{"formula": "ZrTiTe6", "sg": "P-1", "xc": "HSEsol", "remark": "doubtful: it includes the strain energy of another functional's geometry", "energy of mixing from ZrTe3 and TiTe3 in the P21/m structure [meV/atom]": 10.10}
{"formula": "Zr3TiTe12", "sg": "Cm, no. 8", "xc": "HSEsol", "remark": "doubtful: it includes the strain energy of another functional's geometry", "energy of mixing from ZrTe3 and TiTe3 in the P21/m structure [meV/atom]": 5.499}